Calculated properties

We ran r2SCAN meta-GGA on thorium zirconium hydride (ThZr<sub>2</sub>H<sub>7</sub>) (I4<sub>1</sub>md) and found that its density is 7.25 g/cm³, its energy above competing phases is 49 meV/atom, its cohesive energy is 3.92 eV/atom and its states at Fermi level is 0.33 per eV per atom.
We ran r2SCAN+rVV10 on Ba2 I1 O3 Sc1 (P4/nmm) and found that its density is 5.52 g/cm³, its energy above competing phases is 0 meV/atom and its cohesive energy is 5.82 eV/atom.
We ran r2SCAN meta-GGA on manganese nickel germanide (Mn<sub>2</sub>Ni<sub>3</sub>Ge<sub>3</sub>) (P6<sub>3</sub>/mcm) and found that its density is 7.50 g/cm³, its cohesive energy is 4.20 eV/atom and its states at Fermi level is 0.35 per eV per atom.
We ran r2SCAN+U on sodium copper nickel fluoride (NaCuNiF<sub>6</sub>) (P2<sub>1</sub>) and found that its density is 4.09 g/cm³ and its states at Fermi level is 0.156 per eV per atom.
When nickel manganese bromide (Ni<sub>2</sub>MnBr<sub>6</sub>) (P-31m) is calculated with r2SCAN+U, the density is 4.56 g/cm³ and the energy above competing phases is 8 meV/atom.
We ran r2SCAN+rVV10 on chromium technetium oxide (CrTc<sub>2</sub>O<sub>8</sub>) (C2/m) and found that its density is 4.23 g/cm³, its cohesive energy is 5.28 eV/atom and its states at Fermi level is 0.224 per eV per atom.
When PaU3Sb5 (P63/mcm) is calculated with r2SCAN+rVV10, the density is 10.58 g/cm³, the energy above competing phases is 0 meV/atom, the cohesive energy is 4.96 eV/atom and the states at Fermi level is 0.56 per eV per atom.
We ran DFT (PBE) on B2 C1 Ni2 Sr1 (I4/mmm) and found that its density is 5.63 g/cm³, its energy above competing phases is 64 meV/atom, its cohesive energy is 5.49 eV/atom and its states at Fermi level is 0.34 per eV per atom.